First-principles data

FrLuS2 (P63/mmc); PET-MAD-S 1.6 (machine-learned potential); lowest optical phonon at the zone centre (negative if imaginary): 28.13 cm⁻¹